crystal & symmetry & case & functional & remark & result \\
\hline
ordered Sn0.25Ge0.75C & No. 6 & - & DFT-HSE06 & doubtful: the step to a band edge, which was taken from another method's bands, may not hold here & calculated VBM–CBM gap 0.63 eV \\
rock-salt TiN & - & V(N)^{×}, Ti-rich environment, 32 atoms per supercell & SevenNet-0 (machine-learned potential) & - & E_form -0.90 eV \\
ordered WS1.25Se0.75 & No. 156 & - & DFT-HSE06 & - & calculated max. energy gap near E_F 0.990 eV; calculated electronic gap between occupied and empty levels 0.990 eV \\
Ge3SSeTe(11-20) surface & No. 156 & film thickness 7.9 Å & DFT-r2SCAN & - & ionisation energy 5.11 eV \\
ordered In0.25Ga0.25Al0.5P(11-20) surface & No. 160 & film thickness 7.9 Å & HSE06+D3(BJ) & - & ionisation energy 6.03 eV \\
Ni2Cu2Al3(001) surface & No. 12 & film thickness 11.7 Å & DFT-PBE & - & DOS within ~0.2 eV of E_F 0.418 states/eV per atom \\
GeBiSbTeSe3 & - & 2D form & DFT-PBEsol & doubtful: it includes the strain energy of another functional's geometry & mixing enthalpy ΔH_mix with respect to GeBiSbTe4 and GeBiSbSe4 in the same 2D structure 7.160 meV per atom \\
Ti4V3MoN4 & No. 25 & S(N) (site 2 of 4), x_S = 25% & DFT-PBEsol & - & DOS within ~0.4 eV of E_F 0.806 states/eV per atom \\
CrO2 & - & (001)-oriented film, roughly 7 Å in thickness, outermost O sites occupied by Se & DFT-r2SCAN & - & total magnetic moment per atom 0.76 μB/atom \\
MgTiO3 & - & (0001)-oriented film, roughly 9 Å in thickness, outermost Ti sites occupied by Sn & DFT-HSE06 & - & electron affinity (EA) 3.04 eV \\
L12 AuPd3(111) surface & - & film thickness 6.8 Å & DFT-PBEsol & - & surface energy γ 1.56 J/m2 \\
ordered Hf0.5Zr0.5GeO4 & No. 5 & In(Ge) (site 1 of 2), sublattice concentration 1/4 & DFT-r2SCAN & - & net spin magnetic moment per cell 0.999 μ_B; highest spin moment of any atom 0.111 μ_B \\